Simulation summary

Task: estimate the PBEsol result for a neutral Sr vacancy in Sr$_{2}$AuIn$_{6}$ (space group P$\bar{3}$) (27-atom supercell, referenced to the pure elements).
Answer: formation enthalpy 2.29 eV

Task: estimate the TASK result for a (110)-oriented surface of LaTl$_{5}$Te$_{4}$ (space group C2/m) (8.9 Å thin film).
Answer: ionization energy 4.58 eV

Task: estimate the optB86b-vdW result for a (100)-oriented surface of SrBe$_{2}$N$_{2}$ (space group I4/mcm) (11.2 Å thin film).
Answer: E$_{vac}$ − E$_{CBM}$ 3.16 eV

Q: What does SCAN give for a (110)-oriented surface of Al$_{2}$GeTe (space group I$\bar{4}$2d) (14.8 Å thin film) (remark: doubtful: it includes the strain energy of another functional's geometry)?
A: The surface energy γ is 0.71 J/m^2.

Q: What does HSE06 give for L21 HfPd$_{2}$Sn?
A: The cell volume per atom is 17.6 Å3/atom.

Q: What does PBEsol give for Sr$_{2}$Pd$_{6}$Sn (space group C2/m)?
A: The bulk modulus B$_{0}$ is 103 GPa.

Task: estimate the PBEsol result for a (001) slab of ScZr$_{8}$ (thickness: approx. 9 Å).
Answer: calculated E$_{gap}$ 0.00 eV

Task: estimate the r2SCAN result for Ir$_{6}$NiGa$_{5}$ (space group Immm) (remark: doubtful; without LO-TO splitting).
Answer: maximum zone-center phonon frequency (no LO-TO splitting) 242 1/cm

Task: estimate the PET-OMat-S (machine-learned potential) result for a (100)-oriented surface of HfFeGe (space group I4/mmm) (5.6 Å thin film).
Answer: surface energy γ 1.93 J/m^2

Task: estimate the HSE06 result for a (010)-oriented surface of ordered Cd$_{0.5}$Hg$_{0.5}$Se (space group Cm) (10.8 Å thin film).
Answer: E$_{vac}$ − E$_{CBM}$ 4.50 eV

Q: What does rVV10 give for ZrPt$_{2}$Se$_{4}$Te$_{2}$ (space group Cm)?
A: The cell volume per atom is 25.2 Å3/atom.

Q: What does PBEsol give for the (0001) surface of V2Mo2Al3 (space group R-3m) (12.3 Å film)?
A: The near-Fermi-level density of states (DOS, window half-width ≈ 0.2 eV) is 0.802 states/eV per atom.

Task: estimate the HSE06 result for neutral As on the Sb site in In$_{4}$PAs$_{2}$Sb (space group P$\bar{4}$2m) (32-atom supercell, referenced to the pure elements) (remark: doubtful: it includes the strain energy of another functional's geometry).
Answer: formation enthalpy -0.45 eV

Q: What does HSE06 give for neutral Hf on the Nb site (site 2 of 2) in HfNb$_{2}$V$_{3}$N$_{6}$ (space group P3m1) (supercell of 48 atoms)?
A: The near-Fermi-level density of states (DOS, window half-width ≈ 0.4 eV) is 0.233 states/eV per atom.

Task: estimate the HSE06 result for a (110)-oriented surface of RuCuGa$_{2}$ (space group P4/mmm) (8.8 Å thin film).
Answer: WF 4.70 eV

Task: estimate the r2SCAN+D3(BJ) result for a Br atom occupying a S lattice site (next to 3 Mo) in NbMo$_{3}$S$_{4}$Se$_{4}$ (space group Pmm2) (1 of 16 replaced).
Answer: a-axis length 3.282 Å, unit-cell parameter b 12.56 Å, unit cell dimension c 5.681 Å, average nearest-neighbor distance at the 3-coordinate dopant site 2.601 Å and ΔV/V (per-atom volumes) 0.158 %